Simulation summary

PBE gives SrCa2NSb (P4/mmm) a Debye temperature from elastic constants of 372.2 K.

PBEsol predicts that GaInN2 (P-4m2, No. 115) (-1.2% uniaxial strain parallel to [001]) has a Debye temperature from elastic constants of 465.6 K.

PBEsol predicts that ScAlGaN3 (P3m1) has a Debye temperature from elastic constants of 807.1 K.

PBEsol gives bct In (at a pressure of 4 GPa) a Debye temperature from elastic constants of 113.2 K. Measurements on In (tetragonal, I4/mmm) at ambient pressure find a Debye temperature of 109 K.

r2SCAN gives AlCuAg (P3m1, No. 156) a Debye temperature from elastic constants of 309.6 K.

PBEsol gives Ti2CuRu (P4/mmm, No. 123) a Debye temperature from elastic constants of 405.6 K.

PBEsol gives Na4I3Cl (Pm-3m, No. 221) a Debye temperature from elastic constants of 178.8 K.

PBEsol predicts that Ge3Si (P-4m2, No. 115) (biaxially strained by +3% in the (001) plane) has a Debye temperature from elastic constants of 381.9 K.

PBEsol predicts that wurtzite InP has a Debye temperature from elastic constants of 291.0 K. In the lab, InP (F-43m) shows a Debye temperature of 321 K.

PBEsol gives wurtzite InN (P63mc) (+1.5% biaxial strain in the (0001) plane) a Debye temperature from elastic constants of 375.6 K. Experimentally, unstrained InN (P63mc) has a Debye temperature of 660 K (calorimetric, fit over narrow temperature range, heat capacity Debye fit).

PBEsol gives Os (P6_3/mmc, No. 194) a Debye temperature from elastic constants of 482.3 K. Experimentally, it has a Debye temperature of 500 K (hexagonal).

PBEsol predicts that AlInN2 (P3m1, No. 156) has a Debye temperature from elastic constants of 528.8 K.